Within DFT (PBEsol), ullmannite-type IrSbSe is found to have an E_f of -0.49 eV per atom.

Ca6AgGa5 (Cmmm, no. 65) was studied in DFT-LDA (remark: doubtful: it includes the strain energy of another functional's geometry), where its E_f equals -0.46 eV per atom.

Cu2InGa5P4S4 (I-42m, no. 121) was studied in r2SCAN meta-GGA, where its E_f equals -0.57 eV per atom.

Within PET-OMat-S (machine-learned potential), the Au(Hg) defect in AgHg2AlTe4 (I-42m, no. 121) (1-in-8 replacement) is found to have a substitutional energy of 0.37 eV.

The neutral Mg(Ag) defect (site 1 of 3) in Sr2MgAg4Ga3 (P-4m2, no. 115) (30-atom cell, μi = μi(pure element)) was studied in PET-OMat-S (machine-learned potential), where its defect formation enthalpy ΔHf equals 0.01 eV.

Within SevenNet-0 (machine-learned potential), the neutral V(Hf) defect (site 3 of 3) in Hf3ZrC2N2 (P4mm, no. 99) (32-atom cell, μi = μi(pure element)) is found to have a defect formation enthalpy ΔHf of 3.69 eV.

Within r2SCAN meta-GGA, the neutral Rh(i) defect in Zr3RhGa5 (P31m, no. 157) (27-atom cell, μi = μi(pure element)) is found to have a defect formation enthalpy ΔHf of 2.25 eV.

A (010) slab of cesium tribromide (CsBr3) (Pnma, no. 62) (t_film = 16.4 Å) was studied in PBEsol+D3 (remark: doubtful: it includes the strain energy of another functional's geometry), where its surface energy equals 0.16 J/m².

Within DFT (PBEsol), the (100) Zr2PdH2 surface (I4/mmm, no. 139) (t_film = 9.5 Å) is found to have a surface energy of 1.94 J/m².

Ti substituting for V in Na2NbVS4 (P-6m2) (1 in 4) was studied in PBEsol+DMFT (remark: doubtful: differences from other cells or methods may come from unequal k-meshes, smearings or other settings), where its maximum PM-phase persistent d-shell moment equals 0.623 Bohr magnetons and its largest instantaneous d-shell magnetic moment equals 1.970 Bohr magnetons.

Within HISS, the (101) Ti4CoGe3 surface (I4/mcm, no. 140) (t_film = 6.6 Å) (remark: doubtful: it includes the strain energy of another functional's geometry) is found to have a surface energy of 1.99 J/m².

The Te(As) defect in Ga6N2P3As (P3m1, no. 156) (1-in-4 replacement) was studied in DFT (PBEsol) (remark: doubtful), where its substitutional energy equals 1.00 eV.

the (110) ZrPdAg surface (I4mm, no. 107) (t_film = 9.8 Å) was studied in r2SCAN meta-GGA, where its density of states within about 0.2 eV of the Fermi energy equals 0.575 states/eV per atom.

Within WC, Ti4AuZn (P4/mmm) is found to have a density of states within about 0.4 eV of the Fermi energy of 0.791 states/eV per atom.

the (10-10) TiRhP surface (P-62m, no. 189) (t_film = 5.4 Å) was studied in vdW-DF-cx (remark: doubtful: the cell's symmetry or starting geometry may have kept it from a lower structure), where its E_vac − E_CBM equals 3.62 eV.

Within HSE12s, the (11-20) Na2Li2SrP2 surface (R-3m, no. 166) (t_film = 8.8 Å) is found to have an E_vac − E_CBM of 2.31 eV.

Within r2SCAN+D3(BJ), the (100) RbAg2Cl3 surface (Immm, no. 71) (t_film = 8.5 Å) is found to have a surface energy of 0.36 J/m².

The Al(Zn) defect in MgSc2Zn (P4mm, no. 99) (1-in-8 replacement) was studied in OFR2 (remark: doubtful: it includes the strain energy of another functional's geometry), where its substitutional energy equals -0.10 eV.

Within r2SCAN meta-GGA, the (001) AgAl surface (Fd-3m, no. 227) (t_film = 10.0 Å) (remark: doubtful) is found to have a density of states within about 0.2 eV of the Fermi energy of 0.368 states/eV per atom.

Within DFT-LDA, Ru4Rh3Co5 (P3m1, no. 156) is found to have a density of states within about 0.4 eV of the Fermi energy of 1.295 states/eV per atom, a spin polarization near the Fermi level of -0.58 % and a highest spin moment of any atom of 1.621 Bohr magnetons.

Within r2SCAN meta-GGA, the neutral Vac(Sr) defect (site 1 of 2) in Sr4MoVO8 (Cmmm, no. 65) (28-atom cell, μi = μi(pure element)) is found to have a defect formation enthalpy ΔHf of 4.32 eV.

Within r2SCAN+rVV10, ZrPt2S2Se4 (Cm, no. 8) (remark: doubtful: it includes the strain energy of another functional's geometry) is found to have an E_f of -0.84 eV per atom.

Within PET-OMat-S (machine-learned potential), Hf2Zr2PtAu3 (I4mm, no. 107) is found to have a mean atomic volume of 19.6 Å³ per atom.

the (11-20) Mg2YCu2Ge2 surface (R-3m, no. 166) (t_film = 8.4 Å) was studied in DFT-LDA (remark: doubtful: it includes the strain energy of another functional's geometry), where its surface energy equals 1.29 J/m².

Within BEEF-vdW, the N(C) defect (site 7 of 8) in TaSi7C8 (R3m, no. 160) (with 3.12% nitrogen) is found to have a density of states within about 0.4 eV of the Fermi energy of 0.126 states/eV per atom.

BaSrSnGeN4 (I-4, no. 82) was studied in DFT (PBEsol), where its static dielectric constant κ equals 18.5.

LaScRu2O6 (R3, no. 146) was studied in MACE-MPA-0 (machine-learned potential), where its E_f equals -2.15 eV per atom.

Within DFT (PBEsol), Y4ZrN5 (I4/m, no. 87) is found to have a density of states within about 0.4 eV of the Fermi energy of 0.143 states/eV per atom.

Within r2SCAN+D3(BJ), a neutral F vacancy in Au4FBr3 (Cmm2) (32-atom cell, from the pure elements) is found to have a defect formation enthalpy ΔHf of 2.94 eV.

Within r2SCAN meta-GGA, Sc5As3Se3 (Pmm2, no. 25) is found to have an E_f of -1.34 eV per atom.

Within r2SCAN+D3(BJ), the (11-20) VB3 surface (R-3m, no. 166) (t_film = 7.3 Å) is found to have a density of states within about 0.2 eV of the Fermi energy of 0.293 states/eV per atom.

A sheet of Hf2Zr3S7Se3 (Cm) (1 layer) was studied in r2SCAN+rVV10, where its E_vac − E_CBM equals 5.16 eV.